Simulation summary

| crystal | symmetry | system | theory | remark | result |
|---|---|---|---|---|---|
| Ta/NiSi(010), MnP-type substrate, one adsorbed Ta atom per cell | - | 114 Å² surface cell | r2SCAN meta-GGA | not checked against measurements | share of surface-reflected electrons that conserve k∥ 0.37; interband reflection fraction for electrons 0.61 |
| interstitial O in amorphous In-Ga-Zn oxide (In:Ga:Zn = 10:1:1) | - | at a site where it rests at charge 0 as a peroxide ion, with O bonded to Zn at 2.00 Å, In at 2.14 Å, and O bonded to In at 2.17 Å, In at 2.41 Å | HISS | a learned potential made the glass; not checked against measurements, and a related check on crystals missed; a single hole may be bound too weakly; one site in one model; a lower form of another sort isn't counted | (0/−1) charge transition level below the CBM 0.75 eV; (−1/−2) charge transition level below the CBM 1.31 eV; acceptor ionization energy (0/−1) 2.16 eV; (−1/−2) charge transition level above the VBM 1.60 eV |
| transition state of the gas-phase ligand exchange Pt(CH3)3Cp + AlH3 → PtH(CH3)2Cp + AlH2(CH3) | - | singlet path, step 2 of 2 | ωB97X-D3(BJ) | - | interatomic distance R(Pt-C) for the bond cleaved during the reaction 2.76 Å; Mayer bond order (MBO) of the Pt–C bond cleaved during the reaction 0.17; interatomic distance R(Al-H) for the bond cleaved during the reaction 1.85 Å; Mayer bond order (MBO) of the Al–H bond cleaved during the reaction 0.26; Pt–H distance (bond formed in the reaction) 1.61 Å; Pt–H Mayer BO (bond made in the reaction) 0.59 |
| silicon | - | Pt-O pair (Pt(Si)–O(i)), charge +1, spin 1/2, about Cs symmetry, nucleus: Si with 1 Pt at 2.33 Å and 3 Si at 2.35 to 2.37 Å, 2.33 Å from the atom with the most spin | PBEsol on HSE06 geometries | probably depends on the cell's size; the isotropic part lacks core polarization | ²⁹Si isotropic hf coupling (Axx + Ayy + Azz)/3 -14.3 MHz; ²⁹Si anisotropic HFCC A_aniso (A∥ = A_iso + 2A_aniso) -10.5 MHz |
| a free-standing (0001) film of 6 cation layers cut from wurtzite (P63mc) ZnO | - | 2×2 cell, with 2 × (Cl⁻ added on the positive face and H⁺ added on the negative face) per 36 Å² cell | r2SCAN+rVV10 | not checked against measurements; sensitive to the arrangement of H; the k-mesh can miss a band edge | electron affinity from the bulk CBM at the positive polar surface 6.09 eV; Eea relative to the bulk conduction-band edge (negatively polarised face) 3.66 eV |
| reactant complex of the gas-phase ligand exchange Ru(C2H5)Cp(CO)2 + AlI3 → RuCpI(CO)2 + Al(C2H5)I2 | - | singlet | ωB97X-D3(BJ) | - | interatomic distance R(Ru-C) for the bond cleaved during the reaction 2.13 Å; Mayer bond order (MBO) of the Ru–C bond cleaved during the reaction 0.92; interatomic distance R(Al-I) for the bond cleaved during the reaction 2.47 Å; Mayer bond order (MBO) of the Al–I bond cleaved during the reaction 1.15; Ru–I distance (bond formed in the reaction) 4.59 Å; Ru–I Mayer BO (bond made in the reaction) 0.00 |
| the aqueous cleavage of the Si-O bond of Si(OH)3-OH by acid hydrolysis with H3O⁺ | - | 3 further explicit waters, etchant at 1 mol/L, associative path | ωB97M-V/SMD//B3LYP-D4 | this method missed its lab check; probably too high, as the hydronium must stay beside the bond | ΔG(separated reactants → reactant complex) at 25 °C 31.2 kJ/mol; G_rel of the Si–O bond-forming, H-transfer transition state TS1 (25 °C, zero at separated reactants) 67.1 kJ/mol; Gibbs energy of the addition intermediate at 25 °C measured from the isolated reactants 63.7 kJ/mol; ΔG(separated reactants → TS2) for Si–O bond cleavage with transfer of hydrogen at 25 °C 66.4 kJ/mol; relative free energy of the product complex (PC) at 25 °C, with the sum of the isolated reactants set to zero 29.5 kJ/mol |
| ZrO2 | P42/nmc | As on Zr's site | r2SCAN meta-GGA | - | Q_Bader(As), q = +1 2.83 e; Q_Bader(As), q = -1 1.84 e |
| reaction of adsorbed HI with adsorbed Cl to give adsorbed HCl and adsorbed I on Mo(110) pre-covered with 8.9 Cl atoms per nm² | - | 1.12 nm² cell | r2SCAN+rVV10//rev-vdW-DF2 | the same calculation in rev-vdW-DF2 missed its lab check on clean surfaces' barriers | activation barrier with respect to the separately adsorbed reactants 0.85 eV |
| surface decomposition of CH2C* to CHC* + H* on the Si termination of tetragonal-phase WSi2(112) | - | - | harmonic transition-state theory on RPBE//rev-vdW-DF2 | the surface itself rearranges | log10 of the forward rate constant in s⁻¹ at 200 °C 2.6; log10 of the forward rate constant in s⁻¹ at 300 °C 4.4; log10 of the forward rate constant in s⁻¹ at 400 °C 5.7 |
| zinc-blende Si0.5Ge0.5 | F-43m | B interstitial defect (B(i)), an ordered alloy, charge -1, Cs symmetry, local vibrational mode: the 3rd highest of 5 found about its light atoms | RPBE at r2SCAN's lattice | the defect has a further local mode, which wasn't calculated; may depend on the cell's size and k-points | wave number within the harmonic approximation 492 cm-1 |
| single Cu adatom on suspended graphene with a six-atom vacancy formed by removing one hexagonal ring | - | - | RPBE on r2SCAN+rVV10 geometries | the same calculation in r2SCAN+rVV10 missed its lab check | −ΔE_ads at the most stable site, relative to the free atom 4.90 eV; ΔE at the most stable site, relative to an adatom on the defect-free sheet -5.00 eV |
| YSi | Cmcm | Y on Si's site | RPBE + dilute-defect thermodynamics | not checked against measurements | effective energy of formation of the defect at low temperature, stoichiometric crystal 4.50 eV |
| Pca2₁ HfO2 with 3.12% Ca on cation sites, compensated by vacancies on 1.56% of O sites | - | (001) film at 0% biaxial strain, one quasi-random Hf31CaO63 cell, uniform polarization reversal with oxygen crossing the cation planes, through Pbcm | r2SCAN meta-GGA | the same calculation in r2SCAN+rVV10 missed its lab check; real films switch at far lower fields | forward intrinsic coercive field (maximum-slope estimate from the switching path) 19.1 MV/cm; backward-switching intrinsic Ec, from the steepest gradient of the energy–polarization path 19.1 MV/cm |
| aluminum nitride | - | P dopant on an Al site (PAl), charge -2, P relaxed off the site, no free-carrier scattering, 1e20 defects/cm³, averaged over directions | r2SCAN + T-matrix and Boltzmann transport | this method missed its lab check on dopants that give free carriers | LTC at room temperature with the defect modelled solely by its mass difference ΔM 339 W/(m·K) |
| gas-phase reaction AlEt3 → AlHEt2 + C2H4 | - | - | transition-state theory on CCSD(T)//PBE0-D3(BJ) | not checked against measurements | log10(k∞/s⁻¹) at 200 °C -1.8; log10(k∞/s⁻¹) at 300 °C 0.8; log10(k∞/s⁻¹) at 400 °C 2.6 |